DFT results

Sr2Cd3O5 [Cmmm] | PBEsol+U | D(E) averaged from about 0.2 eV below to about 0.2 eV above E_F: 0.126 states/eV per atom
HfSnS2Te2 [P3m1] | PBEsol+SOC | D(E) averaged from about 0.2 eV below to about 0.2 eV above E_F: 0.242 states/eV per atom
ZrMoSe4 [C2/m] | rVV10 | D(E) averaged from about 0.2 eV below to about 0.2 eV above E_F: 0.636 states/eV per atom | spin polarization around the Fermi energy: 4.23 % | G_VRH: 23.61 GPa | VRH-averaged elastic modulus E: 58.12 GPa | maximum spin magnetic moment on a single atom: 0.560 μ_B | Voigt-Reuss-Hill Poisson ratio ν_VRH: 0.231
TiCr5 [C2/m], -0.8% biaxial strain in the (010) plane | HSE06 | D(E) averaged from about 0.2 eV below to about 0.2 eV above E_F: 0.445 states/eV per atom | strain energy: 1.255 meV atom⁻¹ | average in-plane stress (tensile positive): -2.587 GPa
Nb3CrMo4 [P4/mmm] | r2SCAN | D(E) averaged from about 0.2 eV below to about 0.2 eV above E_F: 0.526 states/eV per atom
TiCuSi2 [P4/nmm] | BLYP | D(E) averaged from about 0.2 eV below to about 0.2 eV above E_F: 0.499 states/eV per atom
delafossite PdCoO2 [R-3m] | LDA | D(E) averaged from about 0.2 eV below to about 0.2 eV above E_F: 0.211 states/eV per atom | average Fermi velocity: 4.052 10⁵ m/s
MgInCu [P4/nmm] | HSE06 (remark: doubtful) | D(E) averaged from about 0.2 eV below to about 0.2 eV above E_F: 0.291 states/eV per atom